First-principles data

WMnIr2 (P4/mmm) by r2SCAN meta-GGA => shear modulus 167 GPa, Young's modulus 413 GPa
SnGe2F8 (P21/c, no. 14) by r2SCAN+rVV10 => shear modulus 19 GPa, Young's modulus 47 GPa
W-Co-Al compound WCo6Al (Fm-3m, no. 225) by r2SCAN meta-GGA => shear modulus 86 GPa, Young's modulus 227 GPa
Li4CuB4 (lithium copper boride) (P-3m1, no. 164) by r2SCAN+rVV10 => shear modulus 32 GPa, Young's modulus 79 GPa
Zr-Ir compound Zr2Ir (I4/mcm, no. 140) by r2SCAN meta-GGA => shear modulus 34 GPa, Young's modulus 93 GPa
YBi2ScO8 (yttrium bismuth scandium oxide) (P2/c, no. 13) by r2SCAN+rVV10 => shear modulus 56 GPa, Young's modulus 145 GPa
PaOF3 (R-3c, no. 167) by r2SCAN+rVV10 => shear modulus 81 GPa, Young's modulus 186 GPa
TbFeB4 (terbium iron boride) (Pbam, no. 55) by r2SCAN meta-GGA => shear modulus 189 GPa, Young's modulus 430 GPa
Pb3Ti4O12 (lead titanium oxide) (R-3, no. 148) by GGA-PBEsol => shear modulus 32 GPa, Young's modulus 77 GPa
Y3NiPd (C2/m) by r2SCAN meta-GGA => shear modulus 26 GPa, Young's modulus 70 GPa
ScRhGe (scandium rhodium germanide) (Ima2, no. 46) by r2SCAN meta-GGA => shear modulus 77 GPa, Young's modulus 197 GPa
ZnAlBO4 (Pnma, no. 62) by r2SCAN meta-GGA => shear modulus 94 GPa, Young's modulus 243 GPa
La-Ta-Ru compound LaTa2Ru3 (P6/mmm, no. 191) by r2SCAN meta-GGA => shear modulus 69 GPa, Young's modulus 184 GPa
Zn2Sc2O5 (zinc scandium oxide) (R3m, no. 160) by r2SCAN meta-GGA => shear modulus 56 GPa, Young's modulus 150 GPa
LaPaB4C2 (R-3m) by r2SCAN meta-GGA => shear modulus 122 GPa, Young's modulus 295 GPa
Na2GaAlO4 (P2/m) by r2SCAN meta-GGA => shear modulus 94 GPa, Young's modulus 232 GPa
Ag2ZnNiO4 (silver zinc nickel oxide) (C2/c, no. 15) by r2SCAN meta-GGA => shear modulus 42 GPa, Young's modulus 116 GPa
EuPt4Ge12 (Im-3) by r2SCAN meta-GGA => shear modulus 17 GPa, Young's modulus 50 GPa
SnV2Br6 (tin vanadium bromide) (P312, no. 149) by r2SCAN+rVV10 => shear modulus 7 GPa, Young's modulus 19 GPa
Pb2Pa2O7 (lead protactinium oxide) (Fd-3m, no. 227) by r2SCAN meta-GGA => shear modulus 49 GPa, Young's modulus 130 GPa
Ba8O(O2)7 (C2/m) by r2SCAN meta-GGA => shear modulus 39 GPa, Young's modulus 100 GPa
Sc5PS4 (Immm, no. 71) by r2SCAN meta-GGA => shear modulus 62 GPa, Young's modulus 156 GPa
Cu3PS4 (Pmn21) by r2SCAN+rVV10 => shear modulus 39 GPa, Young's modulus 103 GPa
Tl2GeO3 (Cc, no. 9) by r2SCAN meta-GGA => shear modulus 14 GPa, Young's modulus 35 GPa
AlNbReO6 (aluminum niobium rhenium oxide) (Cmmm, no. 65) by r2SCAN meta-GGA => shear modulus 117 GPa, Young's modulus 304 GPa
Cu2SiSe3 (Cc) by r2SCAN+rVV10 => shear modulus 32 GPa, Young's modulus 83 GPa
Mg8Hf3BiN2 (magnesium hafnium bismuth nitride) (P-3m1, no. 164) by GGA-PBEsol => shear modulus 26 GPa, Young's modulus 69 GPa
LiIn5Se4S4 (P-42m, no. 111) by r2SCAN+rVV10 => shear modulus 17 GPa, Young's modulus 44 GPa
LaScGe (lanthanum scandium germanide) (I4/mmm, no. 139) by GGA-PBEsol => shear modulus 24 GPa, Young's modulus 64 GPa
Mg-Rh-Ga compound MgRh2Ga (P63/mmc, no. 194) by r2SCAN meta-GGA => shear modulus 48 GPa, Young's modulus 130 GPa
La-Ir-Ga compound LaIr2Ga3 (Cmcm, no. 63) by r2SCAN meta-GGA => shear modulus 49 GPa, Young's modulus 131 GPa
MgScInSe4 (magnesium scandium indium selenide) (Imma, no. 74) by r2SCAN+rVV10 => shear modulus 21 GPa, Young's modulus 57 GPa